At the r2SCAN level, K1 Pb2 Rb3 Sr2 (Pm) shows a calculated band-gap energy of 0.00 eV.
According to r2SCAN, Ge1 Sn3 Te4 (P2/c) (uniaxial [001] strain of -3%) has a lattice parameter a of 7.810 Å, a b-axis lattice constant of 9.019 Å, a c of 7.452 Å, a volumetric mass density of 6.310 g/cc, a nearest-neighbor distance averaged over all atoms of 2.993 Å and a shortest Sn nearest-neighbour distance of 3.056 Å.
At the rVV10 level, CoC4N2H4F2 (Cmmm) (remark: not the ground state) shows an enthalpy of formation of -0.45 eV per atom.
According to HSE06, As2 Cd1 La1 Li1 (P3m1) (biaxial ε∥ = +1.5%, (0001) plane) has a calculated band-gap energy of 1.41 eV.